Computed values

BeCdO2 in I-42d, +1% uniaxial strain along [100] | DD-PBE0 | calculated minimum direct band gap 3.293 eV